Task: estimate the WC result for Y4Co2NiGa (Pmm2) (remark: doubtful: it includes the strain energy of another functional's geometry).
Answer: mixing energy relative to Y4Co3Ga and Y4Ni3Ga in the Pmm2 structure 1.586 meV atom⁻¹